Calculated properties

ordered Si₀.₁₂₅Ge₀.₈₇₅ (P4̄m2, no. 115), at 4.5 GPa by B3PW91 => calculated smallest direct gap 1.478 eV
CsCdCoH6 (P312) by DD-r2SCANH => calculated smallest direct gap 4.804 eV
MgZn5S6 (C222), -1% uniaxial strain along [001] by HSE06 => calculated smallest direct gap 3.516 eV, hole mass (harmonic mean over directions) 0.587 m_e, median energy of the optical transitions 7.615 eV
ZnS (P63mc), at 2.5 GPa by HSE06 => calculated smallest direct gap 3.554 eV; vs expt.: ZnS (sphalerite, F-43m) at ambient pressure: band gap 3.6 eV (at Γ)
AlNbO₄ (aluminum niobate) (Cmcm, no. 63), lattice fixed to that of AlVO₄ by GW (G₀W₀@r2SCAN) => calculated smallest direct gap 5.793 eV
C₄H₆Se₂ (P2₁/c, no. 14) by PBEsol+D3(BJ) => calculated smallest direct gap 1.291 eV
ZnSe (zinc selenide) (P4₂/mnm, no. 136) by HSE06 => calculated smallest direct gap 2.471 eV, hole mass (harmonic mean over directions) 0.373 m_e; vs expt.: ZnSe (F-43m): band gap 2.7 eV (p-type); ZnSe (phase not stated): hole mass 0.6 m_e (300 K, zincblende and wurtzite not distinguished)
CaZrO₃ (calcium zirconate) (R3̄c, no. 167), lattice fixed to that of SrZrO₃ by PBEsol => calculated smallest direct gap 3.614 eV
BaWO₄ (barium tungstate) (Cmcm, no. 63) by r2SCAN50 => calculated smallest direct gap 6.474 eV
zircon-type lanthanum vanadate, (001) in-plane biaxial strain of +0.75% by HSE06 => calculated smallest direct gap 4.689 eV, energy relative to the unstrained cell 0.763 meV/atom, mean in-plane stress, positive in tension 1.304 GPa
Sn3F8 (P21/c) by CAM-B3LYP => calculated smallest direct gap 7.655 eV
C3H20Cl2N2O5Pt (P-1) by rVV10 => calculated smallest direct gap 1.797 eV
ordered GeSe₀.₂₅Te₀.₇₅ (Pm, no. 6) by HSE12s => calculated smallest direct gap 0.623 eV
Li₂HfF₆ (lithium hexafluorohafnate) (P3̄1m, no. 162) by GW (G₀W₀@r2SCAN) => calculated smallest direct gap 12.26 eV
Al₅Ga₂Sb₇ (R3m, no. 160) by HSE06 => calculated smallest direct gap 1.293 eV
CSe2 (P42/mnm), at 0.5 GPa by r2SCAN+D3(BJ) => calculated smallest direct gap 2.274 eV